Calculated properties

a-SiO2, 2.1 –OSiMe3 + 2.1 –OH per nm², recoil ejection of H from the surface, kick along the outward normal to the H atom, which has 1 H-O bond to the surface and lies 3.80 Å below the highest atom, 1.45 nm² cell at 0 K by r2SCAN meta-GGA (remark: a learned potential made the glass) → H–O internuclear separation for the bond holding it to the surface before the recoil is applied 0.97 Å, net Bader charge of the kicked hydrogen atom prior to recoil 0.72 e, pre-recoil average Bader net charge of the oxygen atoms bonded to it -1.54 e